Computed values

Crystal, Space group, Theory, Energy of formation [eV per atom]
Ti2PbBaO6, "I4mm, no. 107", DFT-PBE, -2.72